First-principles data

| crystal | symmetry | case | functional | remark | result |
|---|---|---|---|---|---|
| GaAs | F-43m | Ni on Ga's site at the Ga core of the 90° Shockley partial, Burgers vector 1/6⟨112⟩, line along ⟨110⟩, glide plane (111), core structure: glide set, with the double-period reconstruction, one defect per 16.0 Å of line | r2SCAN | - | nearest-neighbour distance of Ni in the bulk, charge state -1 2.35 Å; Löwdin atomic charge on Ni in the bulk (q = -1) 0.81 e; Hirshfeld μ(Ni), bulk site, charge state -1 1.25 μB |
| nickel interstitial in amorphous Y2O3 | - | for q = +1, averaged over cells with only the lowest-energy site of each counted | r2SCAN | this method missed its lab check; a learned potential made the glass | nearest-neighbor distance of Ni 1.87 Å |
| cubic indium monophosphide | F-43m, no. 216 | Ni substituting for In at the P core of a 90° Shockley partial, Burgers vector 1/6⟨112⟩, line along ⟨110⟩, glide plane (111), core structure: glide set, with the double-period reconstruction, one defect per 16.7 Å of line | r2SCAN | - | shortest interatomic distance to Ni at the core in charge state -1 2.26 Å; Löwdin charge on Ni at the dislocation core in charge state -1 0.80 e; m_Hirshfeld(Ni) at the dislocation core, q = -1 1.19 μB; distance of the lowest-energy site from the dislocation core centre, charge state -1 2.5 Å; ΔV/V (Voronoi) of its most favorable site in the clean core (q = -1) -0.1 % |